Computed values

[B3LYP-D4/C-PCM] third transition state for cleavage of the Ge-Si bond of Ge(SiH3)2(OH)-SiH3, a cluster model of SiGe, by OH⁻ in the presence of N(CH3)4⁺ in aqueous solution, 3 further explicit waters, etchant at 1 mol/L, its parts already together, associative path; at this point: H transfer: Ge-Si distance (bond to the leaving group) = 4.126 Å, magnitude of the imaginary frequency = 1164 cm-1
[B3LYP-D4/C-PCM] transition state in the aqueous oxidation of the Ge-Si bond of GeH3-SiH3 (a cluster model of SiGe) by H2SO5, 3 further explicit waters, etchant at 1 mol/L, its parts already together, one-step oxidation; at this point: Ge-O forms, Si-O forms, Ge-Si breaks, O-O breaks and 2 H transfers: Ge-Si distance (bond to the leaving group) = 2.489 Å, magnitude of the imaginary frequency = 551 cm-1, Ge-O distance (forming bond) = 2.688 Å, angle between the forming bond and the bond to the leaving group = 42 degrees
[B3LYP-D4/C-PCM] third TS in the oxidation of the Ge-Si linkage of Ge(SiH3)(OH)F-SiH3 (cluster model of SiGe) by H2O2 in water, 3 further explicit waters, etchant at 1 mol/L, multistep oxidation; at this point: Ge-O forms, O-O breaks and 3 H transfers: Ge-Si distance (bond to the leaving group) = 4.500 Å, magnitude of the imaginary frequency = 410 cm-1, Ge-O distance (forming bond) = 2.476 Å, angle between the forming bond and the bond to the leaving group = 28 degrees
[B3LYP-D4/C-PCM] the second transition state in the aqueous oxidation of the Ge-Si bond of Ge(OH)2-Si on an edge of a ten-atom cage cut from silicon and capped with H, as on a (100) face, with Si elsewhere (a cluster model of SiGe) by H2O2, 3 further explicit waters, etchant at 1 mol/L, multistep oxidation; at this point: Ge-Si breaks and H transfer: Ge-Si distance (bond to the leaving group) = 2.889 Å, magnitude of the imaginary frequency = 388 cm-1
[B3LYP-D4/C-PCM] second transition state in the aqueous oxidation of the Ge-Si bond of GeH2(OH)-SiH3 (a cluster model of SiGe) by H2O2 with F⁻, 3 further explicit waters, etchant at 1 mol/L, its parts already together, multistep oxidation; at this point: Ge-O forms, Ge-Si breaks and O-O breaks: Ge-Si distance (bond to the leaving group) = 2.596 Å, magnitude of the imaginary frequency = 352 cm-1, Ge-O distance (forming bond) = 2.651 Å, angle between the forming bond and the bond to the leaving group = 39 degrees
[B3LYP-D4/C-PCM] the third transition state in the aqueous cleavage of the Ge-Si bond of GeH(OH)2-SiH3 (a cluster model of SiGe) by NH2O⁻, 3 further explicit waters, etchant at 1 mol/L, associative path; at this point: H transfer: Ge-Si distance (bond to the leaving group) = 4.194 Å, magnitude of the imaginary frequency = 1116 cm-1